Computed values

ordered GaTe0.5Se0.5 (space group P63mc), two-dimensional (2D) nanosheet, number of layers: 1 / DFT (LDA) (remark: doubtful) / electron affinity (EA) 4.0 eV
6H-CdI2 (space group P-3m1), sheet, 2 layers / PBE+D3(BJ) / electron affinity (EA) 3.9 eV
wurtzite beryllium telluride (11-20), 8.0 Å thick / DFT-PBE / electron affinity (EA) 3.1 eV
ordered WSe1.5S0.5 (space group Cm), two-dimensional (2D) nanosheet, number of layers: 1 / DFT (LDA) (remark: doubtful) / electron affinity (EA) 4.0 eV
ordered KCl0.5I0.5 (11-20) (space group R-3m), 9.1 Å thick / DFT (LDA) / electron affinity (EA) 1.9 eV
CaCd2C3N6 (space group C2/m), (010) surface, 5.3 Å film / DFT (r2SCAN) / electron affinity (EA) 2.6 eV
rutile germanium oxide (001) (space group P42/mnm), 5.8 Å thick / HSE06@PBE / electron affinity (EA) 5.5 eV
rock-salt CsCl (space group Fm-3m), (001) surface, 14.2 Å film / DFT (r2SCAN) / electron affinity (EA) 0.7 eV
cubic cadmium telluride (110), 7.0 Å thick / DFT-PBE / electron affinity (EA) 3.8 eV [experiment: CdTe (F-43m): electron affinity 4.5 eV (300 K)]
ordered Mg0.5Cd0.5Se (110) (space group I-42d), 4.2 Å thick / PBE+D3 / electron affinity (EA) 3.6 eV
zinc indium aluminum oxide ZnInAlO4 (space group R3m), (11-20)-oriented surface, 4.9 Å thick / DFT-PBE / electron affinity (EA) 4.5 eV
silicon dioxide (010) (space group Pna21), 14.2 Å thick / DFT-PBE / electron affinity (EA) 4.3 eV [experiment: SiO2 (amorphous): electron affinity 0.9 eV (298 K)]
ordered ZnS0.5Se0.25Te0.25 (010) (space group Cm), 4.0 Å thick / DFT (LDA) / electron affinity (EA) 3.3 eV
Bi3SbTe6 (space group Cm), two-dimensional (2D) nanosheet, 2-layer stack / DFT (LDA) / electron affinity (EA) 4.7 eV
polar orthorhombic zirconium oxide (100), 7.9 Å thick / DFT-PBEsol / electron affinity (EA) 3.8 eV [experiment: ZrO2 (phase not stated): electron affinity 2.07 eV]
Al2NP (11-20) (space group P3m1), 8.6 Å thick / DFT (r2SCAN) / electron affinity (EA) 3.7 eV
bismuth oxytelluride (101) (space group I4/mmm), 7.6 Å thick / DFT-PBE / electron affinity (EA) 3.3 eV
ordered In0.5Ga0.5Se (space group Cm), two-dimensional (2D) nanosheet, 2-layer stack / HSE03 / electron affinity (EA) 4.1 eV
Al2AsBi (11-20) (space group P3m1), 10.7 Å thick / DFT-PBE / electron affinity (EA) 3.8 eV
PdPtTeSeS2, sheet / DFT-PBE (remark: doubtful) / electron affinity (EA) 3.7 eV
InGa2PAs2 (11-20) (space group P3m1), 8.2 Å thick / DFT-PBE / electron affinity (EA) 3.9 eV
indium aluminum oxide InAlO3 (space group R3c), (11-20)-oriented surface, 10.3 Å thick / DFT-PBEsol / electron affinity (EA) 4.8 eV
molybdenum diselenide, two-dimensional (2D) nanosheet / HSE03 / electron affinity (EA) 3.9 eV
SbAsI6 (space group R3), sheet, 2 layers / r2SCAN+D3(BJ) (remark: doubtful) / electron affinity (EA) 3.9 eV